Computed values

| Formula | Symmetry | Method | Remark | Alloy formation enthalpy from the Cmmm parent compounds Pb$_{2}$Sn$_{2}$SeTe$_{3}$ and Pb$_{2}$Sn$_{2}$SeS$_{3}$ [meV/atom] |
|---|---|---|---|---|
| monoclinic Pb$_{4}$Sn$_{4}$Se$_{2}$Te$_{5}$S | C2/m | CAM-B3LYP | doubtful: the cell and its end members may not have kept one structure | 7.759 |